Calculated properties

compound	symmetry	case	theory	mean atomic volume [Å3/atom]
Ti₇Ni₆	R3̄m	biaxially strained by +0.75% in the (0001) plane	r2SCAN+rVV10	13
Hf₃MoN₃	R3m	P = 3 GPa	DFT (PBEsol)	12
Cs₃TaSe₃Te	Cmc2₁	-	DFT (PBEsol)	41
Mg₂NiGaO₆	R3	biaxially strained by +1% in the (0001) plane	MACE-MPA-0 (machine-learned potential)	10